Within binary-encounter-Bethe (BEB) theory on G0W0 levels//ωB97X-D3(BJ), gaseous Bi(SH) (name: (sulfanyl)bismuth) (remark: not checked against measurements) is found to have a total electron ionization cross section at 50 eV of 10.1 Å², a total electron ionization cross section at 70 eV of 9.75 Å², a total electron ionization cross section at 100 eV of 8.78 Å², a total electron ionization cross section at 200 eV of 6.25 Å², a total electron ionization cross section at 500 eV of 3.38 Å² and a total electron ionization cross section at 1000 eV of 1.98 Å². gaseous VEt4 (name: tetraethylvanadium) was studied in binary-encounter-Bethe (BEB) theory on Hartree-Fock orbitals with an ωB97M-V threshold (remark: not checked against measurements), where its total electron ionization cross section at 50 eV equals 24.7 Å², its total electron ionization cross section at 70 eV equals 26.3 Å², its total electron ionization cross section at 100 eV equals 25.6 Å², its total electron ionization cross section at 200 eV equals 20.4 Å², its total electron ionization cross section at 500 eV equals 12.0 Å² and its total electron ionization cross section at 1000 eV equals 7.29 Å². Within binary-encounter-Bethe (BEB) theory on G0W0 levels//ωB97X-D3(BJ), gaseous Ni(CO)2(PMe3) (name: dicarbonyl(trimethylphosphine)nickel) (remark: not checked against measurements) is found to have a total electron ionization cross section at 50 eV of 21.7 Å², a total electron ionization cross section at 70 eV of 23.6 Å², a total electron ionization cross section at 100 eV of 23.7 Å², a total electron ionization cross section at 200 eV of 20.0 Å², a total electron ionization cross section at 500 eV of 12.6 Å² and a total electron ionization cross section at 1000 eV of 7.86 Å². gaseous GaH2(NH3) (name: amminedihydridogallium) was studied in binary-encounter-Bethe (BEB) theory on G0W0 levels//ωB97X-D3(BJ) (remark: not checked against measurements), where its total electron ionization cross section at 50 eV equals 7.82 Å², its total electron ionization cross section at 70 eV equals 8.03 Å², its total electron ionization cross section at 100 eV equals 7.69 Å², its total electron ionization cross section at 200 eV equals 6.15 Å², its total electron ionization cross section at 500 eV equals 3.79 Å² and its total electron ionization cross section at 1000 eV equals 2.39 Å². Within binary-encounter-Bethe (BEB) theory on G0W0 levels//ωB97X-D3(BJ), gaseous SiMe2(NHSiMe3) (name: dimethyl(trimethylsilylamido)silicon) (remark: not checked against measurements) is found to have a total electron ionization cross section at 50 eV of 25.0 Å², a total electron ionization cross section at 70 eV of 25.9 Å², a total electron ionization cross section at 100 eV of 24.7 Å², a total electron ionization cross section at 200 eV of 19.0 Å², a total electron ionization cross section at 500 eV of 10.9 Å² and a total electron ionization cross section at 1000 eV of 6.53 Å². Within binary-encounter-Bethe (BEB) theory on G0W0 levels//ωB97X-D3(BJ), gaseous BH(NEtMe) (name: (ethylmethylamido)hydridoboron) (remark: not checked against measurements) is found to have a total electron ionization cross section at 50 eV of 12.9 Å², a total electron ionization cross section at 70 eV of 13.6 Å², a total electron ionization cross section at 100 eV of 13.1 Å², a total electron ionization cross section at 200 eV of 10.3 Å², a total electron ionization cross section at 500 eV of 5.99 Å² and a total electron ionization cross section at 1000 eV of 3.62 Å². gaseous Ni(CO)2(py) (name: dicarbonyl(pyridine)nickel) was studied in binary-encounter-Bethe (BEB) theory on G0W0 levels//ωB97X-D3(BJ) (remark: not checked against measurements), where its total electron ionization cross section at 50 eV equals 21.8 Å², its total electron ionization cross section at 70 eV equals 23.8 Å², its total electron ionization cross section at 100 eV equals 24.1 Å², its total electron ionization cross section at 200 eV equals 20.6 Å², its total electron ionization cross section at 500 eV equals 13.1 Å² and its total electron ionization cross section at 1000 eV equals 8.22 Å². gaseous SrO (name: strontium monoxide) was studied in binary-encounter-Bethe (BEB) theory on G0W0 levels//ωB97X-D3(BJ) (remark: not checked against measurements), where its total electron ionization cross section at 50 eV equals 10.2 Å², its total electron ionization cross section at 70 eV equals 9.92 Å², its total electron ionization cross section at 100 eV equals 9.12 Å², its total electron ionization cross section at 200 eV equals 6.80 Å², its total electron ionization cross section at 500 eV equals 3.82 Å² and its total electron ionization cross section at 1000 eV equals 2.27 Å². Within binary-encounter-Bethe (BEB) theory on G0W0 levels//ωB97X-D3(BJ), gaseous InMe(SMe) (name: (methanethiolato)(methyl)indium) (remark: not checked against measurements) is found to have a total electron ionization cross section at 50 eV of 15.3 Å², a total electron ionization cross section at 70 eV of 15.7 Å², a total electron ionization cross section at 100 eV of 14.9 Å², a total electron ionization cross section at 200 eV of 11.6 Å², a total electron ionization cross section at 500 eV of 6.81 Å² and a total electron ionization cross section at 1000 eV of 4.14 Å². Within binary-encounter-Bethe (BEB) theory on Hartree-Fock orbitals with an ωB97M-V threshold, gaseous Cr(C6H6)(CO)2 (name: (benzene)dicarbonylchromium) (remark: not checked against measurements; a ground state's spin is unsure) is found to have a total electron ionization cross section at 50 eV of 18.8 Å², a total electron ionization cross section at 70 eV of 20.5 Å², a total electron ionization cross section at 100 eV of 20.5 Å², a total electron ionization cross section at 200 eV of 17.0 Å², a total electron ionization cross section at 500 eV of 10.4 Å² and a total electron ionization cross section at 1000 eV of 6.40 Å². gaseous GaMe(OAc) (name: (acetato)(methyl)gallium) was studied in binary-encounter-Bethe (BEB) theory on G0W0 levels//ωB97X-D3(BJ) (remark: not checked against measurements), where its total electron ionization cross section at 50 eV equals 13.0 Å², its total electron ionization cross section at 70 eV equals 14.1 Å², its total electron ionization cross section at 100 eV equals 14.0 Å², its total electron ionization cross section at 200 eV equals 11.7 Å², its total electron ionization cross section at 500 eV equals 7.26 Å² and its total electron ionization cross section at 1000 eV equals 4.55 Å². Within binary-encounter-Bethe (BEB) theory on G0W0 levels//ωB97X-D3(BJ), gaseous SiCl (name: chlorosilylidyne radical) (remark: not checked against measurements) is found to have a total electron ionization cross section at 50 eV of 7.44 Å², a total electron ionization cross section at 70 eV of 7.38 Å², a total electron ionization cross section at 100 eV of 6.79 Å², a total electron ionization cross section at 200 eV of 4.97 Å², a total electron ionization cross section at 500 eV of 2.74 Å² and a total electron ionization cross section at 1000 eV of 1.62 Å². Within binary-encounter-Bethe (BEB) theory on G0W0 levels//ωB97X-D3(BJ), gaseous Y(OMe) (name: methoxoyttrium) (remark: not checked against measurements) is found to have a total electron ionization cross section at 50 eV of 11.4 Å², a total electron ionization cross section at 70 eV of 11.3 Å², a total electron ionization cross section at 100 eV of 10.6 Å², a total electron ionization cross section at 200 eV of 8.07 Å², a total electron ionization cross section at 500 eV of 4.65 Å² and a total electron ionization cross section at 1000 eV of 2.80 Å². gaseous Ti(NEtMe) (name: (ethylmethylamido)titanium) was studied in binary-encounter-Bethe (BEB) theory on G0W0 levels//ωB97X-D3(BJ) (remark: not checked against measurements; a ground state's spin is unsure), where its total electron ionization cross section at 50 eV equals 16.8 Å², its total electron ionization cross section at 70 eV equals 17.4 Å², its total electron ionization cross section at 100 eV equals 16.7 Å², its total electron ionization cross section at 200 eV equals 13.1 Å², its total electron ionization cross section at 500 eV equals 7.66 Å² and its total electron ionization cross section at 1000 eV equals 4.64 Å². Within binary-encounter-Bethe (BEB) theory on G0W0 levels//ωB97X-D3(BJ), gaseous TiMe (name: methyltitanium) (remark: not checked against measurements) is found to have a total electron ionization cross section at 50 eV of 9.07 Å², a total electron ionization cross section at 70 eV of 9.16 Å², a total electron ionization cross section at 100 eV of 8.68 Å², a total electron ionization cross section at 200 eV of 6.74 Å², a total electron ionization cross section at 500 eV of 3.93 Å² and a total electron ionization cross section at 1000 eV of 2.38 Å². gaseous In(dmp) (name: (3-dimethylaminopropyl)indium) was studied in binary-encounter-Bethe (BEB) theory on G0W0 levels//ωB97X-D3(BJ) (remark: not checked against measurements), where its total electron ionization cross section at 50 eV equals 21.5 Å², its total electron ionization cross section at 70 eV equals 22.5 Å², its total electron ionization cross section at 100 eV equals 21.7 Å², its total electron ionization cross section at 200 eV equals 17.2 Å², its total electron ionization cross section at 500 eV equals 10.2 Å² and its total electron ionization cross section at 1000 eV equals 6.20 Å².